Computed values

r²SCAN run on La3GaOS5 (Pnma) finished: magnetization M = 0.00 μB/atom
r²SCAN+rVV10 run on Ga2Te2S (Cc) finished: magnetization M = 0.00 μB/atom
r²SCAN+rVV10 run on Er2FeGe4 (Amm2) (remark: 4f moments left out) finished: magnetization M = 0.00 μB/atom
r²SCAN run on Ac2Hg5 (Ibam) finished: magnetization M = 0.00 μB/atom
r²SCAN+rVV10 run on Ag2AsS2 (Pc) finished: magnetization M = 0.00 μB/atom
r²SCAN run on ZrNbPt6 (P4/mmm) (remark: the magnetic order is undecided) finished: magnetization M = 0.05 μB/atom
r²SCAN run on SrPdP (P63/mmc) finished: magnetization M = 0.00 μB/atom
r²SCAN+rVV10 run on Ba2Mn2P2O (P63/mmc) finished: magnetization M = 0.00 μB/atom
r²SCAN run on ZnAlAsS (Pmm2) finished: magnetization M = 0.00 μB/atom
r²SCAN run on Y2HfO5 (Cmcm) finished: magnetization M = 0.00 μB/atom
r²SCAN run on Ba3ZnO4 (P21/m) finished: magnetization M = 0.00 μB/atom
r²SCAN+rVV10 run on GdZnSi3 (I4mm) (remark: the magnetic order is undecided) finished: magnetization M = 0.00 μB/atom